DFT results

rVV10 run on In2SeS in P63mc finished: shear modulus (Hill average) = 13.80 GPa, Young's modulus (Hill average) = 35.76 GPa, elastic constant C11 = 63.70 GPa, elastic constant C12 = 21.93 GPa, elastic constant C13 = 14.86 GPa
Stillinger-Weber (force field) run on Zn3CdSe2STe in Pmm2 finished: shear modulus (Hill average) = 34.35 GPa, Young's modulus (Hill average) = 88.85 GPa, highest zone-centre vibration of the computed cell = 423.3 cm⁻¹, energy of mixing from Cd4Se2STe and Zn4Se2STe in the Pmm2 structure = -1.053 meV/atom, Poisson's ratio (Hill average) = 0.293, longitudinal speed of sound in a polycrystal = 4.727 km/s
PET-OMAD-S (machine-learned potential) run on K2Ba3Sr2Ca in R3m finished: shear modulus (Hill average) = 3.74 GPa, Young's modulus (Hill average) = 9.70 GPa, elastic constant C11 = 14.79 GPa, elastic constant C12 = 5.82 GPa, elastic constant C13 = 3.66 GPa, elastic constant C33 = 16.44 GPa
PBEsol run on W2MoSi6 in C222 (remark: doubtful) finished: shear modulus (Hill average) = 158.4 GPa, Young's modulus (Hill average) = 386.5 GPa, Poisson's ratio (Hill average) = 0.220, longitudinal speed of sound in a polycrystal = 7.103 km/s, transverse speed of sound in a polycrystal = 4.254 km/s, elastic Debye temperature = 591.0 K
SevenNet-l3i5 (machine-learned potential) run on Lu6AlGaO12 in R-3 finished: shear modulus (Hill average) = 71.99 GPa, Young's modulus (Hill average) = 188.4 GPa, elastic constant C11 = 282.5 GPa, elastic constant C12 = 104.8 GPa, elastic constant C13 = 122.1 GPa, elastic constant C33 = 221.1 GPa
MACE-MPA-0 (machine-learned potential) run on bcc Ta finished: shear modulus (Hill average) = 34.27 GPa, Young's modulus (Hill average) = 97.33 GPa, elastic constant C11 = 240.6 GPa, elastic constant C12 = 183.9 GPa, elastic constant C44 = 38.94 GPa, Poisson's ratio (Hill average) = 0.420; vs experiment: shear modulus 68.65 GPa, Young's modulus 190 GPa (wire, 0.08 mm diameter), C11 267 GPa (bcc, single crystal, 298 K), C12 157.4 GPa (single crystal, 298 K), C44 82.6 GPa (single crystal), Poisson's ratio 0.35 (bcc, soft annealed)
PET-OMat-S (machine-learned potential) run on Li18Si3Ge5 in P3m1 finished: shear modulus (Hill average) = 27.37 GPa, Young's modulus (Hill average) = 65.61 GPa, highest zone-centre vibration of the computed cell = 438.3 cm⁻¹, energy of mixing from Li9Ge4 and Li9Si4 in the P63/mmc structure = 2.132 meV/atom, Poisson's ratio (Hill average) = 0.198, longitudinal speed of sound in a polycrystal = 5.524 km/s
SevenNet-l3i5 (machine-learned potential) run on Fe3Co2Ni3 in P-4m2 finished: shear modulus (Hill average) = 82.36 GPa, Young's modulus (Hill average) = 217.2 GPa, elastic constant C11 = 235.9 GPa, elastic constant C12 = 178.0 GPa, elastic constant C13 = 170.1 GPa, elastic constant C33 = 298.3 GPa
PET-OMat-S (machine-learned potential) run on NaAg3I4 in P-43m finished: shear modulus (Hill average) = 4.18 GPa, Young's modulus (Hill average) = 11.76 GPa, highest zone-centre vibration of the computed cell = 148.7 cm⁻¹, energy of mixing from AgI and NaI in the F-43m structure = 3.810 meV/atom
PET-MAD-S 1.6 (machine-learned potential) run on In2GaB2AlAs6 in Cm finished: shear modulus (Hill average) = 46.53 GPa, Young's modulus (Hill average) = 115.7 GPa, highest zone-centre vibration of the computed cell = 619.5 cm⁻¹, energy of mixing from In2Ga3AlAs6 and In2B3AlAs6 in the Cm structure = -6.681 meV/atom
PBEsol run on Cs2HF in R-3m finished: shear modulus (Hill average) = 9.14 GPa, Young's modulus (Hill average) = 23.14 GPa, elastic constant C11 = 27.89 GPa, elastic constant C12 = 9.53 GPa, elastic constant C13 = 12.03 GPa
MACE-MPA-0 (machine-learned potential) run on GeSn2N4 in P21/m finished: shear modulus (Hill average) = 34.71 GPa, Young's modulus (Hill average) = 96.14 GPa, Poisson's ratio (Hill average) = 0.385, Vickers hardness (empirical estimate) = 5.241 GPa, longitudinal speed of sound in a polycrystal = 5.755 km/s, transverse speed of sound in a polycrystal = 2.490 km/s